Q: What does GGA-PBEsol give for Au2Hf2Pd3Pt (space group C222, #21)?
A: The volume is 16.2 Å3/atom.

Task: estimate the PET-OMat-S (machine-learned potential) result for Sr2Ru2NiIrAs4 (space group C222) (-3.6% biaxial strain in the (010) plane).
Answer: volume 19.6 Å3/atom

Q: What does SCAN give for ZrV4Mo3 (space group P4/mmm)?
A: The volume is 15.0 Å3/atom.

Q: What does r²SCAN give for Au4Sc (space group I4/m, #87) (+2.4% uniaxial strain along [110])?
A: The volume is 17.8 Å3/atom.